First-principles data

α-cristobalite SiO2(101) with 2.4 OSiMe3 and 2.4 OH per nm², band of the antisymmetric deformation of CH3 bonded to Si (10 modes per cell) at the reacting site after the step O-H* + SiMe3(NMe2) → O-SiMe3* + HNMe2, 1.6 nm² cell
functional: PBEsol
remark: such values missed their lab check in r2SCAN+rVV10; one of several forms of this termination; the product may have lower forms
harmonic band position averaged over modes with intensities as weights: 1380 1/cm